DFT results

crystal  symmetry  case  theory  result
trigonal Co₂Al₂Si  P3̄m1  -  DFT-r2SCAN  ρλ product along [001] 14.30 10⁻¹⁶ Ω m²
trigonal HfV₂C₂N  P3m1  -  DFT-r2SCAN  ρλ product along [001] 46.78 10⁻¹⁶ Ω m²
hexagonal LuAuGe  P6₃mc  -  DFT-PBEsol  ρλ product along [001] 116.5 10⁻¹⁶ Ω m²
hexagonal LaScGa₄  P6/mmm  -  DFT-PBEsol  ρλ product along [001] 16.34 10⁻¹⁶ Ω m²
tetragonal W₂Rh₃Zn  P4/mmm  -  DFT-r2SCAN  ρλ product along [001] 10.66 10⁻¹⁶ Ω m²
rhombohedral PtCuAl₄  R3̄m  -  DFT-PBEsol  ρλ product along [001] 10.36 10⁻¹⁶ Ω m²
Ca3Cd2  P-3m1  on the lattice of Ca3Ag2  DFT-r2SCAN  ρλ product along [001] 30.13 10⁻¹⁶ Ω m²
tetragonal LaAg₂Al₂  I4/mmm  constrained to the LaAg₂Sn₂ lattice  DFT-PBEsol  ρλ product along [001] 11.91 10⁻¹⁶ Ω m²
hexagonal dititanium nitride  P6₃/mmc  -  DFT-r2SCAN  ρλ product along [001] 6.390 10⁻¹⁶ Ω m²
tetragonal CaCu₂As₂  I4/mmm  -  DFT-PBEsol  ρλ product along [001] 12.20 10⁻¹⁶ Ω m²
tetragonal BaSrGa₂Ge₂  P4mm  -  DFT-r2SCAN  ρλ product along [001] 190.4 10⁻¹⁶ Ω m²
rhombohedral Hf₃N₂  R3m  -  DFT-PBEsol  ρλ product along [001] 13.20 10⁻¹⁶ Ω m²
tetragonal WAl₄  I4/m  -  DFT-PBEsol  ρλ product along [001] 16.76 10⁻¹⁶ Ω m²
trigonal In₃P₂As  P3̄m1  +0.5% uniaxial deformation along [0001]  DFT-r2SCAN  ρλ product along [001] 12.51 10⁻¹⁶ Ω m²; energy relative to the unstrained structure 0.196 meV atom⁻¹; uniaxial normal stress (compression negative) 0.457 GPa
tetragonal BaPtZn₂Ga  I4mm  -  DFT-r2SCAN  ρλ product along [001] 20.78 10⁻¹⁶ Ω m²
tetragonal La₂YCd  P4/mmm  -  DFT-r2SCAN  ρλ product along [001] 12.59 10⁻¹⁶ Ω m²